Calculated properties

triclinic Cr2 Cu1 O7 [P-1] / r2SCAN+U / density 3.01 g/cm³ / energy above competing phases 11 meV/atom
GeO2 doped to 10^16 cm⁻³ with gallium, grown at 1100 °C in 10^0 bar of hydrogen with the anion chemical potential a fraction 1 of the way from the anion-poor to the anion-rich limit, and subsequently annealed at 1000 °C / r2SCAN (remark: hydrogen from H2 or its compound with the anion, whichever gives it the lower chemical potential; an upper limit) / log10 of the compensating charge per cm³ 12